{"compound": "ScAlTaNbO8", "space_group": "Cm", "method": "r2SCAN", "electron effective mass [mₑ]": 1.21}